{"compound": "m-ZrO2", "system": "Al_Zr-Y_Zr associate, charge -1, spin 1/2, about C1 symmetry, nucleus: Zr with 7 O at 2.03 to 2.33 Å, 3.72 Å from the atom with the most spin", "method": "PBEsol on HSE06 geometries", "remark": "this charge is never the stable one", "⁹¹Zr nuclear quadrupole coupling constant (NQCC) [MHz]": -28.2, "net spin within the atom's Voronoi cell [electrons]": 0.001}